Within r2SCAN with independent particles and G0W0's gap, brownmillerite In2Ba2O5 (gap: G0W0, wavelength: 589, thickness: 500) is found to have a polarization anisotropy of the absorption onset of 0.16 eV, an α(589 nm) of 0.00 per μm, a maximum theoretical power conversion efficiency (PCE) of a solar absorber layer 500 nm thick of 1.4 % and an independent-particle electronic dielectric constant of 3.81.